Calculated properties

## Cd2(SeO4)(OH)2 in No. 15
r2SCAN meta-GGA results
formation energy relative to the convex hull: 0.0 meV/atom
E_coh: 3.50 eV/atom
crystallographic density Dx: 4.85 g/cm^3

## Na2YCdF8 in Pmmm
r2SCAN meta-GGA results
magnetic moment per atom: 0.08 Bohr magnetons per atom

## Cr3Mn in No. 123
r2SCAN meta-GGA results
C_abs/V of a small sphere in water (400–700 nm): 9.5 μm²/μm³
C_abs/V of a small sphere in water (700–1350 nm): 5.5 μm²/μm³

## BiSe2 in No. 12
r2SCAN+rVV10 results
hydrostatic pressure coefficient of the energy gap: -78.8 meV/GPa
calculated bandgap volume deformation potential αV: 2.42 eV
calculated volume deformation potential of the minimum direct band gap: 2.61 eV
bulk modulus B: 30.6 GPa

## NiU3O10 in No. 2
r2SCAN+U results
antiferromagnetic transition temperature: 11 K
mean-field estimate of the ordering temperature: 18 K
Curie-Weiss temperature θCW: 9.5 K
total magnon bandwidth W_mag: 8.4 meV
highest magnon speed: 2.2 km/s
velocity of the slowest spin waves: 0.29 km/s

## La7SbSe5 in No. 63
r2SCAN+rVV10 results
lanthanum 5d occupation number per atom: 2.2
La 5d-band center vs. EF (occupied states): -2.66 eV
lanthanum 4f occupation number per atom: 0.2
La 4f-band center vs. EF (occupied states): -2.17 eV
antimony 5s occupation number per atom: 1.5
Sb 5s-band center vs. EF (occupied states): -9.32 eV

## PtAu3 in No. 166
r2SCAN meta-GGA results
ΔEf: 0.01 eV/atom

## La6Rh4Ag in No. 63
r2SCAN meta-GGA results
ΔEf: -0.63 eV/atom

## Sr4Ag3Au in No. 25
r2SCAN meta-GGA results
mean Bader basin volume V_Bader of Sr: 22.9 Å³
mean Bader basin volume V_Bader of Ag: 38.8 Å³
mean Bader basin volume V_Bader of Au: 40.5 Å³

## YFe2GeSi in No. 107
r2SCAN meta-GGA results
μ_0M_s: 0.74 T
degree of spin polarisation at the Fermi energy: 11 %

## TlBa3I2 in No. 71
r2SCAN+rVV10 results
imaginary part of the interband dielectric function at 3 eV: 3.6
imaginary part of the interband dielectric function at 5 eV: 2.9

## SrNiUSe3 in No. 63
r2SCAN shifted to the HSE06 gap results
calculated excess of the optical onset over the energy gap: 0.17 eV
direct absorption onset at α = 10 μm⁻¹: 1.26 eV
α at 589 nm (direct transitions only): 20 per μm
theoretical maximum power conversion efficiency of a 0.5 μm thick solar cell from direct absorption: 27.3 %

## C13H9FO3 in No. 2
HSE06 hybrid DFT results
calculated bandgap: 4.02 eV

## CrThO4(IO3)2 in No. 19
r2SCAN meta-GGA results
m*h,∥c: 7.8 m_0
hole effective mass along the b axis: 9.2 m_0
a-axis hole effective mass: 9.6 m_0

## CsKZnH4 in No. 63
r2SCAN meta-GGA results
hydrogen 1s occupation number per atom: 1.6
VBM-referenced center of mass of the occupied H 1s partial DOS: -1.27 eV

## SrCaNF in No. 160
r2SCAN shifted to the HSE06 gap results
direct absorption onset at α = 1 μm⁻¹: 2.91 eV
calculated excess of the optical onset over the energy gap: 0.06 eV
direct absorption onset at α = 10 μm⁻¹: 3.30 eV
α at 589 nm (direct transitions only): 0.00 per μm
theoretical maximum power conversion efficiency of a 0.5 μm thick solar cell from direct absorption: 5.5 %